First-principles data

| crystal | space group | system | method | remark | isotropic ¹¹⁹Sn hyperfine coupling constant A_iso [MHz] | A_dip(¹¹⁹Sn) (A∥ = A_iso + 2A_dip) [MHz] |
|---|---|---|---|---|---|---|
| rutile SnO2 | P42/mnm | Sc on Sn's site, charge +1, spin 1, about C2v symmetry, nucleus: Sn with 6 O at 2.04 to 2.07 Å, 4.73 Å from the atom with the most spin, mean of 2 alike | r²SCAN on HSE06 geometries | the isotropic part lacks core polarization | 9.62 | 0.12 |